DFT results

Crystal	Symmetry	Case	Method	Length of the most stretched Zn–O bond at 12.5% tensile strain [angstrom]	Length of the most stretched Zn–O bond at 15% tensile strain [angstrom]	Length of the most stretched Zn–O bond at 17.5% tensile strain [angstrom]	Length of the most stretched Zn–O bond at 18.8% tensile strain [angstrom]	Length of the most stretched Zn–O bond at 20% tensile strain [angstrom]	Length of the most stretched Zn–O bond at 20.6% tensile strain [angstrom]
ZnO	P6_3mc, No. 186	wurtzite phase, under uniaxial tensile stress in the [10-11] direction	r2SCAN meta-GGA	2.034	2.062	2.094	2.112	2.131	2.139